Computed values

- bare Rh(111) slab, reaction RuO4 → RuO3* + O*, 0.99 nm² surface unit cell: r2SCAN+rVV10 (remark: r2SCAN+rVV10's magnetism here may be an artefact) Ru-O distance at the transition state (a bond that the reaction breaks) 2.41 Å, lower bound on the transition state's imaginary frequency 157 cm-1, zero-point correction to the transition-state energy (relative to the separated reactants) -0.04 eV
- clean a-HfO2 surface, reaction Ru(EtCp)2 → Ru(EtCp)* + EtCp* (Ru(EtCp)2 = bis(ethylcyclopentadienyl)ruthenium), 1.19 nm² surface unit cell: r2SCAN+rVV10 (remark: one patch of a glass that a learned potential made) Ru-O distance at the transition state (a bond that the reaction forms) 3.02 Å, C-Hf distance at the transition state (a bond that the reaction forms) 2.63 Å, Ru-C distance at the transition state (a bond that the reaction breaks, shortest of 5) 2.18 Å, Ru-C distance at the transition state (a bond that the reaction breaks, longest of 5) 3.34 Å, lower bound on the transition state's imaginary frequency 97 cm-1, zero-point correction to the transition-state energy (relative to the separated reactants) -0.05 eV
- low-cristobalite SiO2(101) carrying 4.9 single (non-geminal) silanols per nm², reaction Ru(tmm)(CO)3 → Ru(tmm)(CO)2* + CO (Ru(tmm)(CO)3 = tricarbonyl(trimethylenemethane)ruthenium), 1.63 nm² surface unit cell: r2SCAN+rVV10 Ru-O distance at the transition state (a bond that the reaction forms) 2.71 Å, Ru-C distance at the transition state (a bond that the reaction breaks) 2.73 Å, lower bound on the transition state's imaginary frequency 111 cm-1
- bare Cu(110) slab, reaction RuO4 → RuO3* + O*, 1.08 nm² surface unit cell: r2SCAN+rVV10 Ru-O distance at the transition state (a bond that the reaction breaks) 2.50 Å, lower bound on the transition state's imaginary frequency 42 cm-1, zero-point correction to the transition-state energy (relative to the separated reactants) -0.02 eV